Relaxed structures from a DFT study of these cases:
- triisobutylaluminium adsorbed on a full inhibitor layer of butanethiol (bound by BuSH → C4H9S* + ½ H2; 5.7 per nm²) on bare Ru(0001)
- the reaction Al(iBu)3 → C12H26Al* + H* (by C-H scission; Al(iBu)3 = triisobutylaluminium) at a full inhibitor layer of butanethiol (bound by BuSH → C4H9S* + ½ H2; 5.7 per nm²) on bare Ru(0001)
- the reaction [C4H9S]* + Al(iBu)3 → iBu* + [C4H9S]Al(iBu)2 (Al(iBu)3 = triisobutylaluminium) at a full inhibitor layer of butanethiol (bound by BuSH → C4H9S* + ½ H2; 5.7 per nm²) on bare Ru(0001)
- the reaction Al(iBu)3 → Al(iBu)2* + iBu* (Al(iBu)3 = triisobutylaluminium) at a full inhibitor layer of butanethiol (bound by BuSH → C4H9S* + ½ H2; 5.7 per nm²) on bare Ru(0001)
- triisobutylaluminium adsorbed on a full inhibitor layer of butanethiol (bound by BuSH → C4H9S* + ½ H2; 5.7 per nm²), less one molecule per cell, on bare Ru(0001)
- the reaction Al(iBu)3 → C12H26Al* + H* (by C-H scission; Al(iBu)3 = triisobutylaluminium) at a full inhibitor layer of butanethiol (bound by BuSH → C4H9S* + ½ H2; 5.7 per nm²), less one molecule per cell, on bare Ru(0001)
- the reaction [C4H9S]* + Al(iBu)3 → iBu* + [C4H9S]Al(iBu)2 (Al(iBu)3 = triisobutylaluminium) at a full inhibitor layer of butanethiol (bound by BuSH → C4H9S* + ½ H2; 5.7 per nm²), less one molecule per cell, on bare Ru(0001)
- the reaction Al(iBu)3 → Al(iBu)2* + iBu* (Al(iBu)3 = triisobutylaluminium) at a full inhibitor layer of butanethiol (bound by BuSH → C4H9S* + ½ H2; 5.7 per nm²), less one molecule per cell, on bare Ru(0001)

They can include metastable forms and reference structures, such as a clean host or a free molecule. Learned potentials proposed many of the starting structures, and made any amorphous part.

A slab (AlC48H108Ru100S9), relaxed in r2SCAN+rVV10 with the first 50 atoms held:
266
Lattice="13.485 0 0 -6.7425 11.6784 0 0 0 32.5" pbc="T T F"
Ru 0 1.557 6
Ru 2.697 1.557 6
Ru 5.394 1.557 6
Ru 8.091 1.557 6
Ru 10.788 1.557 6
Ru -1.349 3.893 6
Ru 1.348 3.893 6
Ru 4.045 3.893 6
Ru 6.742 3.893 6
Ru 9.439 3.893 6
Ru -2.697 6.229 6
Ru 0 6.229 6
Ru 2.697 6.229 6
Ru 5.394 6.229 6
Ru 8.091 6.229 6
Ru -4.046 8.564 6
Ru -1.349 8.564 6
Ru 1.348 8.564 6
Ru 4.045 8.564 6
Ru 6.742 8.564 6
Ru -5.394 10.9 6
Ru -2.697 10.9 6
Ru 0 10.9 6
Ru 2.697 10.9 6
Ru 5.394 10.9 6
Ru 1.348 0.779 8.126
Ru 4.045 0.779 8.126
Ru 6.742 0.779 8.126
Ru 9.439 0.779 8.126
Ru 12.136 0.779 8.126
Ru 0 3.114 8.126
Ru 2.697 3.114 8.126
Ru 5.394 3.114 8.126
Ru 8.091 3.114 8.126
Ru 10.788 3.114 8.126
Ru -1.349 5.45 8.126
Ru 1.348 5.45 8.126
Ru 4.045 5.45 8.126
Ru 6.742 5.45 8.126
Ru 9.439 5.45 8.126
Ru -2.697 7.786 8.126
Ru 0 7.786 8.126
Ru 2.697 7.786 8.126
Ru 5.394 7.786 8.126
Ru 8.091 7.786 8.126
Ru -4.046 10.121 8.126
Ru -1.349 10.121 8.126
Ru 1.348 10.121 8.126
Ru 4.045 10.121 8.126
Ru 6.742 10.121 8.126
Ru 2.69 1.569 10.25
Ru 5.388 1.556 10.237
Ru 8.087 1.551 10.239
Ru 10.784 1.559 10.239
Ru -1.358 3.894 10.249
Ru 6.735 3.899 10.244
Ru -2.701 6.234 10.231
Ru -0.008 6.222 10.231
Ru 8.09 6.229 10.243
Ru -4.051 8.569 10.239
Ru -1.347 8.557 10.242
Ru 1.354 8.556 10.249
Ru 4.051 8.564 10.235
Ru -2.708 10.902 10.239
Ru 0.003 10.904 10.244
Ru 2.701 10.899 10.231
Ru 0.009 1.554 10.258
Ru 1.356 3.883 10.25
Ru 4.041 3.893 10.255
Ru 9.444 3.895 10.252
Ru 2.697 6.23 10.259
Ru 5.401 6.241 10.251
Ru 6.736 8.571 10.269
Ru -5.393 10.903 10.265
Ru 5.397 10.899 10.258
Ru 1.352 0.784 12.343
Ru 4.05 0.773 12.292
Ru 6.771 0.774 12.313
Ru 9.434 0.768 12.292
Ru 12.128 0.779 12.315
Ru -0.007 3.136 12.317
Ru 5.398 3.095 12.313
Ru 8.072 3.15 12.297
Ru 10.776 3.112 12.319
Ru -1.337 5.438 12.304
Ru 4.049 5.424 12.313
Ru 9.412 5.432 12.324
Ru 1.332 5.477 12.297
Ru 6.751 5.465 12.282
Ru -2.68 7.746 12.306
Ru 0.007 7.796 12.316
Ru 2.7 7.771 12.323
Ru 8.085 7.773 12.32
Ru -4.02 10.121 12.326
Ru -1.341 10.117 12.299
Ru 1.34 10.131 12.311
Ru 4.043 10.115 12.315
Ru 2.687 3.147 12.353
Ru 5.427 7.77 12.351
Ru 6.747 10.174 12.351
S 5.362 1.494 14.043
S -4.022 8.488 14.016
S 4.024 8.569 14.023
S 0.017 9.32 14.042
S 10.663 1.558 14.067
S -0.17 4.608 14.124
S 3.604 4.294 14.291
S 8.533 4.383 14.262
S -5.869 11.321 14.32
H 6.268 4.657 15.143
H 7.144 6.198 15.121
H 2.076 5.998 15.193
H -0.12 1.631 15.282
H -2.217 4.251 15.314
H 8.674 1.373 15.374
C 7.229 5.134 15.361
H 3.542 1.744 15.526
C -0.042 0.598 15.625
C 9.724 1.229 15.641
C -1.206 4.489 15.648
C 2.856 5.352 15.605
H 12.434 0.185 15.704
C 4.531 1.302 15.678
H 4.406 0.224 15.814
H 9.897 0.164 15.824
C -4.463 8.235 15.782
H 7.947 8.425 15.817
C 3.888 8.859 15.842
H 3.704 5.976 15.91
H -1.633 6.57 15.884
C 0.213 9.098 15.853
H 5.834 9.734 15.878
H 3.282 9.764 15.936
H 9.203 7.172 15.967
H 1.099 8.471 15.975
H -0.808 3.646 16.219
H -0.66 8.526 16.176
H -0.511 11.066 16.209
H 3.329 8.018 16.257
H 1.229 10.94 16.256
H 5.784 8.063 16.398
H 1.419 4.04 16.512
C -1.147 5.769 16.455
C 5.257 9.02 16.472
H -3.882 10.169 16.49
H 5.291 3.05 16.636
H 9.893 3.123 16.609
H -0.101 6.067 16.582
C 0.308 10.435 16.56
H -2.651 8.933 16.72
H 1.72 0.901 16.817
H 6.33 1.645 16.812
C 5.282 1.968 16.81
C 10.136 2.079 16.82
C 2.371 4.517 16.773
C 7.669 4.908 16.801
C -3.73 9.121 16.767
C 0.715 0.479 16.938
H 8.731 5.168 16.891
H 11.218 2.028 16.962
H 3.08 3.701 16.958
H 7.599 3.842 17.044
H -5.883 11.097 17.178
H 6.965 6.787 17.529
H 5.818 5.48 17.75
H -2.886 5.552 17.711
C -1.799 5.609 17.829
C 6.885 5.732 17.811
H 1.613 6.224 17.85
H 8.347 1.661 17.941
H -0.092 2.236 17.883
C 5.179 9.472 17.931
H 4.539 10.362 17.993
C 0.007 1.166 18.102
C 9.432 1.643 18.103
H 3.56 1.823 18.09
C 2.229 5.339 18.051
C 0.246 10.316 18.081
H 12.471 0.776 18.184
C 4.642 1.661 18.161
C -4.256 8.863 18.178
H 8.141 8.996 18.171
H 9.687 0.6 18.329
H -1.498 4.648 18.263
H 3.217 5.72 18.333
H 1.37 8.466 18.286
H 6.17 9.801 18.26
H 4.772 0.597 18.389
H -1.67 7.708 18.354
H -4.087 7.813 18.44
H -0.717 9.88 18.369
H 2.348 9.928 18.411
H 0.268 11.322 18.514
H 3.693 8.021 18.587
C 1.38 9.49 18.665
C -1.435 6.734 18.788
H 0.645 4.159 18.94
H 5.357 7.545 18.897
C 4.674 8.395 18.882
H -0.366 6.723 19.015
H -3.774 10.818 18.974
H 5.022 3.578 19.09
H 9.565 3.578 19.061
C 1.634 4.543 19.202
C 7.394 5.556 19.236
C -3.646 9.767 19.238
C 5.211 2.518 19.281
C 9.791 2.534 19.284
H 8.455 5.813 19.298
C 0.723 0.978 19.431
H 1.757 1.327 19.378
H 6.294 2.388 19.361
H 2.267 3.685 19.446
H -2.575 9.582 19.356
H 10.858 2.467 19.514
H 7.285 4.523 19.573
H -1.978 6.654 19.734
H -5.994 11.601 19.715
H 1.312 9.429 19.754
H 6.858 6.193 19.942
H 4.591 8.77 19.903
H 1.535 5.148 20.104
H 0.229 1.529 20.235
H 9.236 2.255 20.183
H -4.111 9.608 20.213
H 4.772 2.272 20.251
H 5.069 11.475 20.346
H 4.305 5.625 20.41
H 3.491 10.711 20.533
H 2.619 7.442 20.741
H 6.513 0.545 20.818
H -0.524 9.739 20.989
C 4.263 11.285 21.059
H 1.304 11.416 21.145
H 10.568 0.57 21.336
C 4.286 5.431 21.485
H -2.407 11.252 21.547
C 0.31 11.625 21.555
H 3.52 4.672 21.67
H 5.254 5.007 21.768
C 2.639 7.335 21.836
C -0.454 10.349 21.9
H 5.192 9.599 21.988
H 1.826 6.626 22.058
H 4.781 7.423 22.061
C 3.974 6.706 22.265
C 4.762 10.559 22.304
C -1.878 10.697 22.328
H 6.711 11.54 22.279
H 7.192 0.562 22.449
H -2.454 9.796 22.552
Al 2.173 9.07 22.651
C 0.281 9.528 22.978
C 5.879 11.364 22.967
H -0.289 8.611 23.175
H -1.861 11.315 23.23
H 12.244 0.659 23.293
C 3.598 10.285 23.269
H 3.153 11.247 23.564
C 3.977 6.416 23.764
H 6.268 10.846 23.846
H 0.245 10.105 23.916
H 3.174 5.716 24.015
H 4.92 5.971 24.088
H 4.001 9.865 24.204
H 3.824 7.325 24.354

A slab (AlC48H108Ru100S9), relaxed in r2SCAN+rVV10 with the first 50 atoms held:
266
Lattice="13.485 0 0 -6.7425 11.6784 0 0 0 32.5" pbc="T T F"
Ru 0 1.557 6
Ru 2.697 1.557 6
Ru 5.394 1.557 6
Ru 8.091 1.557 6
Ru 10.788 1.557 6
Ru -1.349 3.893 6
Ru 1.348 3.893 6
Ru 4.045 3.893 6
Ru 6.742 3.893 6
Ru 9.439 3.893 6
Ru -2.697 6.229 6
Ru 0 6.229 6
Ru 2.697 6.229 6
Ru 5.394 6.229 6
Ru 8.091 6.229 6
Ru -4.046 8.564 6
Ru -1.349 8.564 6
Ru 1.348 8.564 6
Ru 4.045 8.564 6
Ru 6.742 8.564 6
Ru -5.394 10.9 6
Ru -2.697 10.9 6
Ru 0 10.9 6
Ru 2.697 10.9 6
Ru 5.394 10.9 6
Ru 1.348 0.779 8.126
Ru 4.045 0.779 8.126
Ru 6.742 0.779 8.126
Ru 9.439 0.779 8.126
Ru 12.136 0.779 8.126
Ru 0 3.114 8.126
Ru 2.697 3.114 8.126
Ru 5.394 3.114 8.126
Ru 8.091 3.114 8.126
Ru 10.788 3.114 8.126
Ru -1.349 5.45 8.126
Ru 1.348 5.45 8.126
Ru 4.045 5.45 8.126
Ru 6.742 5.45 8.126
Ru 9.439 5.45 8.126
Ru -2.697 7.786 8.126
Ru 0 7.786 8.126
Ru 2.697 7.786 8.126
Ru 5.394 7.786 8.126
Ru 8.091 7.786 8.126
Ru -4.046 10.121 8.126
Ru -1.349 10.121 8.126
Ru 1.348 10.121 8.126
Ru 4.045 10.121 8.126
Ru 6.742 10.121 8.126
Ru 5.388 1.557 10.236
Ru 8.088 1.551 10.24
Ru 10.782 1.56 10.238
Ru -1.359 3.895 10.249
Ru 6.733 3.9 10.246
Ru -2.701 6.234 10.232
Ru -0.009 6.223 10.231
Ru 8.09 6.229 10.243
Ru -4.051 8.571 10.239
Ru -1.345 8.556 10.242
Ru 1.355 8.555 10.248
Ru 4.053 8.565 10.235
Ru -2.708 10.902 10.237
Ru 0.005 10.905 10.244
Ru 2.703 10.901 10.233
Ru 0.011 1.556 10.259
Ru 2.69 1.569 10.252
Ru 1.359 3.881 10.25
Ru 4.041 3.891 10.254
Ru 9.446 3.896 10.25
Ru 2.697 6.232 10.257
Ru 5.401 6.242 10.252
Ru 6.736 8.571 10.271
Ru -5.391 10.904 10.265
Ru 5.399 10.898 10.256
Ru 1.353 0.785 12.345
Ru 4.054 0.771 12.293
Ru 6.772 0.774 12.314
Ru 9.435 0.768 12.295
Ru 12.128 0.781 12.311
Ru -0.005 3.138 12.319
Ru 5.398 3.095 12.315
Ru 10.776 3.113 12.319
Ru 8.072 3.151 12.295
Ru -1.337 5.439 12.304
Ru 4.048 5.423 12.311
Ru 9.412 5.434 12.323
Ru 1.333 5.477 12.294
Ru 6.754 5.467 12.283
Ru -2.678 7.747 12.307
Ru 0.008 7.792 12.318
Ru 2.703 7.77 12.323
Ru 8.087 7.773 12.321
Ru -4.018 10.122 12.328
Ru -1.339 10.118 12.296
Ru 1.343 10.132 12.311
Ru 4.046 10.116 12.314
Ru 2.686 3.145 12.355
Ru 5.428 7.769 12.353
Ru 6.749 10.176 12.352
S -4.023 8.492 14.017
S 4.022 8.571 14.024
S 0.013 9.32 14.036
S 5.362 1.495 14.05
S 10.666 1.566 14.068
S -0.169 4.614 14.125
S 3.601 4.296 14.289
S 8.501 4.396 14.258
S -5.864 11.323 14.321
H 6.231 4.647 15.131
H 7.091 6.197 15.121
H 2.094 6.019 15.191
H -0.073 1.651 15.284
H -2.219 4.257 15.307
H 8.666 1.363 15.363
C 7.185 5.133 15.356
H 3.515 1.723 15.506
C -0.03 0.614 15.621
C 9.717 1.233 15.636
C -1.211 4.503 15.646
C 2.859 5.357 15.605
H 12.434 0.232 15.681
C 4.506 1.292 15.673
H 4.39 0.212 15.806
H 9.903 0.172 15.825
C -4.507 8.235 15.773
H 7.906 8.446 15.786
C 3.853 8.855 15.842
H 3.716 5.964 15.92
H -1.624 6.588 15.857
C 0.173 9.115 15.851
H 3.214 9.738 15.927
H 5.764 9.802 15.906
H 9.137 7.168 15.953
H 1.03 8.453 15.997
H -0.452 11.128 16.143
H -0.812 3.664 16.223
H 3.319 7.994 16.248
H -0.728 8.585 16.167
H 1.272 10.905 16.272
C -1.162 5.787 16.446
H 5.772 8.13 16.421
H 1.394 4.063 16.492
C 5.206 9.064 16.49
H -3.91 10.154 16.513
C 0.311 10.457 16.541
H 5.239 3.044 16.646
H 9.867 3.136 16.591
H -0.117 6.077 16.601
H -2.7 8.898 16.743
H 1.72 0.857 16.844
H 6.281 1.643 16.844
C 5.231 1.962 16.82
C 10.116 2.095 16.811
C 2.35 4.525 16.765
C 7.618 4.904 16.797
C -3.776 9.1 16.778
C 0.702 0.464 16.945
H 8.675 5.181 16.899
H 11.197 2.052 16.958
H 3.044 3.699 16.955
H 7.564 3.835 17.032
H -5.932 11.078 17.181
H 6.875 6.765 17.535
H 5.747 5.439 17.731
H -2.941 5.627 17.655
C -1.855 5.642 17.802
C 6.809 5.707 17.806
H 1.623 6.252 17.832
H 8.324 1.686 17.931
H -0.08 2.238 17.88
C 5.094 9.509 17.949
C 2.205 5.347 18.042
H 4.431 10.382 18.004
C -0.008 1.166 18.099
C 9.408 1.666 18.094
H 3.486 1.829 18.068
C 0.179 10.365 18.059
H 12.447 0.798 18.165
C 4.564 1.651 18.157
H -1.604 4.668 18.238
C -4.321 8.831 18.179
H 8.076 8.972 18.162
H 9.659 0.622 18.324
H 3.199 5.697 18.348
H -1.649 7.732 18.346
H 1.219 8.472 18.324
H 6.071 9.861 18.295
H -0.815 9.979 18.311
H 4.676 0.583 18.375
H -4.163 7.775 18.429
H 2.245 9.897 18.494
H 0.23 11.375 18.478
H 3.63 8.023 18.579
C 1.249 9.497 18.7
C -1.475 6.745 18.781
H 0.562 4.223 18.894
H 5.301 7.579 18.905
C 4.601 8.415 18.887
H 9.551 3.604 19.043
H -0.416 6.685 19.043
H -3.832 10.771 19.007
H 4.962 3.552 19.114
C 1.56 4.568 19.177
C 7.306 5.522 19.234
C 5.122 2.486 19.299
C 9.769 2.559 19.272
H 8.358 5.811 19.315
C -3.715 9.715 19.258
C 0.682 0.962 19.44
H 1.724 1.29 19.405
H 6.2 2.33 19.409
H 2.155 3.687 19.43
H -2.648 9.519 19.386
H 10.834 2.486 19.507
H 7.226 4.481 19.551
H -2.052 6.684 19.707
H -6.061 11.583 19.721
H 1.125 9.444 19.784
H 6.741 6.13 19.944
H 4.498 8.783 19.909
H 1.464 5.173 20.08
H 0.184 1.519 20.237
H 9.208 2.289 20.171
H -4.194 9.546 20.225
H 4.651 2.24 20.254
H 4.928 11.506 20.344
H 4.186 5.677 20.458
H 3.362 10.738 20.602
H 6.214 0.263 20.753
H 2.551 7.559 20.781
C 4.157 11.309 21.094
H -0.622 9.501 21.237
H 1.075 11.348 21.184
H 10.475 0.592 21.398
C 4.143 5.472 21.53
C 0.059 11.504 21.563
H 3.359 4.727 21.693
H -2.605 10.933 21.712
H 5.097 5.026 21.827
C 2.535 7.417 21.871
H 5.121 9.614 21.968
H 1.699 6.724 22.05
H 4.672 7.444 22.148
C -0.578 10.213 22.074
H 6.672 11.535 22.19
C 3.843 6.744 22.321
C 4.716 10.576 22.31
H 6.864 0.564 22.368
C -2.014 10.487 22.517
Al 2.126 9.127 22.767
H -2.512 9.567 22.834
C 5.872 11.369 22.917
C 0.259 9.588 23.207
H 12.263 0.669 23.26
C 3.601 10.308 23.333
H -2.022 11.179 23.365
H -0.253 8.687 23.569
H 3.187 11.273 23.661
C 3.801 6.432 23.815
H 6.298 10.849 23.778
H 2.975 5.749 24.035
H 0.256 10.291 24.053
H 4.725 5.959 24.157
H 4.046 9.872 24.241
H 3.656 7.336 24.416

A slab (AlC44H99Ru100S8), relaxed in r2SCAN+rVV10 with the first 50 atoms held:
252
Lattice="13.485 0 0 -6.7425 11.6784 0 0 0 32.5" pbc="T T F"
Ru 0 1.557 6
Ru 2.697 1.557 6
Ru 5.394 1.557 6
Ru 8.091 1.557 6
Ru 10.788 1.557 6
Ru -1.349 3.893 6
Ru 1.348 3.893 6
Ru 4.045 3.893 6
Ru 6.742 3.893 6
Ru 9.439 3.893 6
Ru -2.697 6.229 6
Ru 0 6.229 6
Ru 2.697 6.229 6
Ru 5.394 6.229 6
Ru 8.091 6.229 6
Ru -4.046 8.564 6
Ru -1.349 8.564 6
Ru 1.348 8.564 6
Ru 4.045 8.564 6
Ru 6.742 8.564 6
Ru -5.394 10.9 6
Ru -2.697 10.9 6
Ru 0 10.9 6
Ru 2.697 10.9 6
Ru 5.394 10.9 6
Ru 1.348 0.779 8.126
Ru 4.045 0.779 8.126
Ru 6.742 0.779 8.126
Ru 9.439 0.779 8.126
Ru 12.136 0.779 8.126
Ru 0 3.114 8.126
Ru 2.697 3.114 8.126
Ru 5.394 3.114 8.126
Ru 8.091 3.114 8.126
Ru 10.788 3.114 8.126
Ru -1.349 5.45 8.126
Ru 1.348 5.45 8.126
Ru 4.045 5.45 8.126
Ru 6.742 5.45 8.126
Ru 9.439 5.45 8.126
Ru -2.697 7.786 8.126
Ru 0 7.786 8.126
Ru 2.697 7.786 8.126
Ru 5.394 7.786 8.126
Ru 8.091 7.786 8.126
Ru -4.046 10.121 8.126
Ru -1.349 10.121 8.126
Ru 1.348 10.121 8.126
Ru 4.045 10.121 8.126
Ru 6.742 10.121 8.126
Ru 5.387 1.557 10.238
Ru 8.094 1.555 10.223
Ru 10.793 1.556 10.233
Ru -2.706 6.244 10.233
Ru -0.006 6.227 10.232
Ru 8.091 6.228 10.249
Ru -4.048 8.573 10.233
Ru 4.049 8.561 10.232
Ru 0.007 10.906 10.242
Ru 2.705 10.905 10.24
Ru 0.012 1.551 10.251
Ru 2.683 1.559 10.257
Ru -1.358 3.889 10.253
Ru 1.356 3.887 10.252
Ru 4.043 3.89 10.26
Ru 6.737 3.895 10.254
Ru 9.445 3.893 10.256
Ru 2.695 6.23 10.267
Ru 5.401 6.235 10.251
Ru -1.355 8.554 10.254
Ru 1.351 8.557 10.25
Ru 6.741 8.564 10.256
Ru -5.39 10.908 10.264
Ru -2.705 10.907 10.256
Ru 5.398 10.9 10.262
Ru 12.185 0.742 12.343
Ru 1.344 0.78 12.312
Ru 4.023 0.765 12.326
Ru 6.788 0.778 12.29
Ru 9.44 0.765 12.3
Ru 0.009 3.143 12.319
Ru 5.421 3.11 12.322
Ru 8.091 3.15 12.31
Ru 10.796 3.099 12.318
Ru 4.044 5.428 12.333
Ru 9.425 5.422 12.324
Ru -1.355 5.454 12.3
Ru 1.336 5.473 12.307
Ru 6.744 5.472 12.284
Ru -2.696 7.762 12.325
Ru 0 7.828 12.316
Ru 2.693 7.768 12.325
Ru 5.43 7.761 12.345
Ru 8.064 7.775 12.329
Ru -1.355 10.11 12.295
Ru 1.343 10.12 12.314
Ru 4.05 10.123 12.319
Ru -4.058 10.167 12.347
Ru 6.755 10.155 12.293
Ru 2.7 3.14 12.35
S 5.451 1.406 14.012
S 4.044 8.538 14.012
S -4.083 8.578 14.011
S 10.783 1.388 14.063
S -0.215 4.64 14.11
S 0.06 9.361 14.106
S 3.62 4.209 14.29
S 8.774 4.276 14.275
H 0.906 1.476 15.05
H 7.393 6.103 15.114
H -2.049 3.823 15.398
H 6.648 4.524 15.426
H 1.387 7.888 15.401
H 2.131 0.28 15.469
H 9.23 0.285 15.513
C 7.59 5.081 15.452
H 2.269 5.85 15.506
H 2.513 1.999 15.555
C 0.469 8.429 15.643
C 10.272 0.576 15.663
C 1.729 1.263 15.747
C -1.034 4.113 15.678
H 1.715 4.189 15.735
C 2.599 4.829 15.706
H 4.143 11.351 15.718
H -0.918 11.507 15.719
C 5.446 0.854 15.762
H -0.33 7.697 15.767
C -4.428 8.609 15.819
H 5.971 9.467 15.834
C 4.084 8.469 15.858
H -5.282 9.281 15.929
H -0.488 3.219 15.991
H 4.397 0.835 16.064
H 3.654 7.503 16.13
H 8.743 7.595 16.076
H 6.067 7.737 16.087
H 3.42 9.266 16.204
H 7.298 1.811 16.303
H -1.663 6.012 16.448
H -2.388 8.405 16.446
C 5.501 8.631 16.367
H -2.95 10.067 16.372
H 12.956 0.199 16.592
C 6.268 1.738 16.675
H 9.858 2.384 16.731
H 5.86 2.756 16.656
C -3.248 9.051 16.657
H 1.378 10.094 16.657
C 8.249 5.033 16.824
C -1.026 5.174 16.759
H 9.229 5.528 16.77
C 10.456 1.475 16.865
H 11.497 1.8 16.932
H -0.014 5.573 16.89
C 0.629 9.318 16.858
H 3.861 3.696 17.008
C 3.393 4.688 16.994
H 4.22 5.409 17.009
H 8.457 3.987 17.078
H -0.311 9.84 17.064
C 1.263 1.263 17.199
H -6.043 10.874 17.35
C 0.218 0.176 17.39
H 0.791 2.234 17.411
H 7.218 6.71 17.673
H 1.925 7.909 17.803
H 2.978 0.165 17.865
C 7.415 5.664 17.928
C 5.584 8.881 17.874
H 3.178 1.878 17.988
H 10.93 4.247 17.95
H 6.438 5.167 17.96
H 6.787 0.248 18.139
H 8.993 0.532 18.128
C 6.253 1.204 18.106
C -1.528 4.6 18.082
C 1.039 8.492 18.071
C -3.585 8.988 18.146
H 5.208 9.886 18.087
C 10.06 0.775 18.161
C 2.441 1.082 18.166
H 1.683 4.142 18.164
C 2.526 4.84 18.241
H 6.642 8.893 18.16
H 3.844 11.493 18.224
H -0.934 3.712 18.331
H 2.083 5.841 18.268
H 0.256 7.755 18.279
H 13.189 0.257 18.352
H 5.222 0.984 18.4
H -3.908 7.97 18.394
H -4.45 9.631 18.351
H 5.149 6.857 18.519
H 3.763 7.938 18.602
C 4.843 7.877 18.744
H 7.853 2.496 18.76
H -2.099 10.415 18.827
H -1.557 8.741 18.853
H -2.03 6.498 19
C -2.416 9.389 19.031
C 6.865 2.181 19.096
H 2.166 9.998 19.148
H 6.248 3.08 19.185
C -1.466 5.591 19.233
H 9.922 2.596 19.34
C 8.076 5.595 19.298
H 9.049 6.092 19.292
C 1.326 9.32 19.316
C 10.375 1.604 19.398
H -0.434 5.887 19.443
H 11.453 1.748 19.502
H 3.742 3.583 19.524
C 3.285 4.576 19.535
H 8.241 4.562 19.609
H 0.461 9.926 19.597
H 4.089 5.3 19.684
H 5.041 8.061 19.803
H 6.777 10.443 19.964
Al 2.254 0.925 20.121
H 6.971 1.745 20.091
H -1.884 5.167 20.149
H 7.461 6.077 20.062
H -2.665 9.317 20.093
H 1.578 8.683 20.167
H 10.009 1.126 20.309
H 2.627 4.632 20.406
H -0.253 1.175 20.646
H 4.608 1.736 20.726
H 4.445 0.03 20.997
C 6.872 10.753 21.012
C 0.556 0.557 21.055
C 3.928 0.989 21.157
H -4.581 9.962 21.176
H 4.735 11.11 21.165
H 7.646 8.806 21.613
H 5.222 9.489 21.679
C -5.558 9.861 21.662
C 5.514 10.543 21.678
H 0.645 0.852 22.11
H 2.238 2.764 22.452
H 3.883 3.408 22.49
C 3.798 1.253 22.663
H -5.426 10.125 22.716
H 5.545 10.883 22.718
C 3.223 2.644 22.915
H 5.86 1.823 22.986
H 3.103 0.518 23.09
H 5.554 0.102 23.229
C 5.139 1.101 23.38
H 3.115 2.85 23.982
H 5.045 1.272 24.455
